DFT results

r²SCAN+U shifted to the HSE06 gap gives SrMnF$_5$ [C2/c, #15] a static refractive index n(0) of 1.51, a high-frequency dielectric constant of 2.27, a real refractive index (589 nm) of 1.52, a birefringence Δn at long wavelengths of 0.060, an optical anisotropy Δn (589 nm) of 0.064 and a constringence of 58.
r²SCAN shifted to the HSE06 gap gives SrVHO$_2$ [P4/mmm, #123] a static refractive index n(0) of 2.19, a high-frequency dielectric constant of 4.81, a real refractive index (589 nm) of 2.28, a birefringence Δn at long wavelengths of 0.081, an optical anisotropy Δn (589 nm) of 0.082 and an optical absorption edge at 1 μm⁻¹ (direct transitions only) of 3.63 eV.
r²SCAN+rVV10 shifted to the HSE06 gap gives C$_6$H$_9$BrN$_2$O$_6$P$_2$ [P$\bar{1}$, #2] a static refractive index n(0) of 1.72, a high-frequency dielectric constant of 2.96, a real refractive index (589 nm) of 1.76, a birefringence Δn at long wavelengths of 0.327, an optical anisotropy Δn (589 nm) of 0.381 and a constringence of 22.
r²SCAN+rVV10 shifted to the HSE06 gap predicts that Na$_3$Y$_3$NpTe$_8$ [R$\bar{3}$m, #166] has a static refractive index n(0) of 2.68, a high-frequency dielectric constant of 7.17, a real refractive index (589 nm) of 2.94, a birefringence Δn at long wavelengths of 0.249, an optical anisotropy Δn (589 nm) of 0.300 and an optical absorption edge at 1 μm⁻¹ (direct transitions only) of 1.79 eV.
r²SCAN+U+rVV10 shifted to the HSE06 gap gives NiHCl$_4$ [P$\bar{1}$, #2] a static refractive index n(0) of 1.92, a high-frequency dielectric constant of 3.68, a real refractive index (589 nm) of 2.02, a birefringence Δn at long wavelengths of 0.476, an optical anisotropy Δn (589 nm) of 0.658 and an optical absorption edge at 1 μm⁻¹ (direct transitions only) of 3.05 eV.
r²SCAN shifted to the HSE06 gap gives GdYO$_2$S [P3m1, #156] a static refractive index n(0) of 2.17, a high-frequency dielectric constant of 4.70, a real refractive index (589 nm) of 2.23, a birefringence Δn at long wavelengths of 0.004, an optical anisotropy Δn (589 nm) of 0.004 and a constringence of 29.
r²SCAN+U shifted to the HSE06 gap predicts that KCeCdBr₆ [P3̄1c] has a static refractive index n(0) of 1.70, a high-frequency dielectric constant of 2.88, a real refractive index (589 nm) of 1.72, a birefringence Δn at long wavelengths of 0.022, an optical anisotropy Δn (589 nm) of 0.025 and a constringence of 40.
r²SCAN+rVV10 shifted to the HSE06 gap gives CaCl2F2 [C2/m] a static refractive index n(0) of 1.65, a high-frequency dielectric constant of 2.72, a real refractive index (589 nm) of 1.67, a birefringence Δn at long wavelengths of 0.362, an optical anisotropy Δn (589 nm) of 0.392 and a constringence of 43.
r²SCAN shifted to the HSE06 gap predicts that K$_3$GdSi$_2$O$_7$ [P6$_3$/mcm, #193] has a static refractive index n(0) of 1.62, a high-frequency dielectric constant of 2.62, a real refractive index (589 nm) of 1.63, a birefringence Δn at long wavelengths of 0.001, an optical anisotropy Δn (589 nm) of 0.001 and a constringence of 58.
r²SCAN+rVV10 shifted to the HSE06 gap gives BaAu$_2$SnSe$_3$S [P1, #1] a static refractive index n(0) of 2.71, a high-frequency dielectric constant of 7.32, a real refractive index (589 nm) of 3.09, a birefringence Δn at long wavelengths of 0.263, an optical anisotropy Δn (589 nm) of 0.395 and an optical absorption edge at 1 μm⁻¹ (direct transitions only) of 2.23 eV.
r²SCAN shifted to the HSE06 gap gives LaAuOTe [Cmme, #67] a static refractive index n(0) of 2.87, a high-frequency dielectric constant of 8.26, a real refractive index (589 nm) of 3.30, a birefringence Δn at long wavelengths of 0.117, an optical anisotropy Δn (589 nm) of 0.281 and an optical absorption edge at 1 μm⁻¹ (direct transitions only) of 2.19 eV.
r²SCAN+rVV10 shifted to the HSE06 gap gives C$_6$H$_4$Br$_2$O [P2$_1$/c, #14] a static refractive index n(0) of 1.85, a high-frequency dielectric constant of 3.41, a real refractive index (589 nm) of 1.90, a birefringence Δn at long wavelengths of 0.225, an optical anisotropy Δn (589 nm) of 0.250 and a constringence of 24.